When Ta3Se12I [P4/mnc] is calculated with DFT-r2SCAN, the volume is 28.3 Å³/atom.
When the (10-10) facet of Ba2MgF6 [P-3m1] (5.0 Å slab) is calculated with r2SCAN+SOC (remark: doubtful: it includes the strain energy of another functional's geometry), the surface energy is 0.76 J/m2.
We ran DFT-HSE06 on Pr2Ag2O5 [C2/m] and found that its largest spin moment on one atom is 1.869 μB.
We ran DFT-r2SCAN on a neutral missing magnesium atom in MgScNO [P4/mmm] (pure-element reservoirs, 32-atom supercell) and found that its formation energy is 6.08 eV.
When the (100) surface of CaFeSn3 [I4mm] (7.1 Å film) is calculated with DFT-HSE06, the calculated band gap is 0.00 eV.
When the (001) facet of ordered VTa0.5Nb0.5O4 [Immm] (10.0 Å slab) is calculated with DFT-HSE06, the magnetic moment is 0.33 μB/atom.
When a substitutional platinum impurity at the nickel site in BaIrNiSi2 [I-4m2] (1-in-5 replacement) is calculated with DFT-r2SCAN, the density of states within about 0.4 eV of the Fermi level is 0.495 states/eV per atom.
When a substitutional aluminum impurity at the tin site (next to 3 S and 3 Te) in Pb3Sn2S2Te3 [Cm] (1-in-6 replacement) is calculated with DFT (LDA), the calculated widest gap near the Fermi level is 0.352 eV and the calculated gap between filled and empty levels is 0.000 eV.
When the (10-11) facet of AlB2-type TiB2 (12.1 Å slab) is calculated with BLYP, the calculated band gap is 0.00 eV. Experimentally, bulk TiB2 (P6/mmm) has a band gap of 0 eV (a metal, no gap).
When a neutral missing silver atom in ordered AgSn0.5Si0.5Te2 [Fmm2] (pure-element reservoirs, 32-atom supercell) is calculated with DFT-HSE06 (remark: doubtful: it includes the strain energy of another functional's geometry), the formation energy is 0.60 eV.
When a substitutional silver impurity at the iridium site in L12 TaIr3 (1-in-24 replacement) is calculated with vdW-DF-cx (remark: doubtful: it includes the strain energy of another functional's geometry), the substitution energy is 2.09 eV.
We ran DFT-r2SCAN on the (010) facet of Pd3As2 [Ibam] (10.2 Å slab) and found that its surface energy is 0.69 J/m2.